First-principles data

gaseous Si(NH2)(OMe), name: amido(methoxo)silicon by ωB97X-D3(BJ) => E<sub>ZPE</sub> 1.884 eV
gaseous CF3OCH3⁻, doublet, in loosely held pieces, anion of: methyl trifluoromethyl ether by ωB97X-D3(BJ) => E<sub>ZPE</sub> 1.275 eV
gaseous P(vinyl)2, name: divinylphosphorus by ωB97X-D3(BJ) => E<sub>ZPE</sub> 2.326 eV
gaseous SiBr2⁻, doublet, anion of: dibromosilylene by ωB97X-D3(BJ) => E<sub>ZPE</sub> 0.046 eV
gaseous RuI2⁻, quartet, anion of: ruthenium diiodide by ωB97X-D3(BJ) => E<sub>ZPE</sub> 0.029 eV
gaseous GeClI3⁻, doublet, anion of: chlorotriiodogermane by ωB97X-D3(BJ) => E<sub>ZPE</sub> 0.075 eV, lowest vibrational frequency in the harmonic approximation 14 cm^-1, ω<sub>max</sub> (harmonic) 363 cm^-1
gaseous SiCl4⁻, doublet, anion of: silicon tetrachloride by ωB97X-D3(BJ) => E<sub>ZPE</sub> 0.149 eV, lowest vibrational frequency in the harmonic approximation 100 cm^-1, ω<sub>max</sub> (harmonic) 499 cm^-1
gaseous OsI3⁺, triplet, cation of: osmium triiodide by ωB97X-D3(BJ) => E<sub>ZPE</sub> 0.060 eV
gaseous TaOF2⁻, singlet, anion of: difluorooxotantalum by ωB97X-D3(BJ) => E<sub>ZPE</sub> 0.165 eV
gaseous Se(OH)(OEt)⁺, doublet, cation of: ethoxo(hydroxo)selenium by ωB97X-D3(BJ) => E<sub>ZPE</sub> 2.302 eV
gaseous CuCl(C2H4)⁻, doublet, anion of: chloro(ethylene)copper by ωB97X-D3(BJ) => E<sub>ZPE</sub> 1.375 eV, lowest vibrational frequency in the harmonic approximation 71 cm^-1, ω<sub>max</sub> (harmonic) 3223 cm^-1
gaseous CClBr2I⁺, doublet, rearranged, cation of: dibromochloroiodomethane by ωB97X-D3(BJ) (remark: the ion is at best metastable) => E<sub>ZPE</sub> 0.211 eV, lowest vibrational frequency in the harmonic approximation 118 cm^-1, ω<sub>max</sub> (harmonic) 872 cm^-1
gaseous Ta(SiMe3)Cl4, name: tetrachloro(trimethylsilyl)tantalum by ωB97X-D3(BJ) => E<sub>ZPE</sub> 3.214 eV
gaseous WCl2Br3, name: tribromodichlorotungsten by ωB97X-D3(BJ) => E<sub>ZPE</sub> 0.149 eV, lowest vibrational frequency in the harmonic approximation 34 cm^-1, ω<sub>max</sub> (harmonic) 437 cm^-1
gaseous Mo(NH2)3⁻, triplet, anion of: triamidomolybdenum by ωB97X-D3(BJ) => E<sub>ZPE</sub> 1.970 eV
gaseous GeH3(OiPr), name: isopropoxygermane by ωB97X-D3(BJ) => E<sub>ZPE</sub> 3.336 eV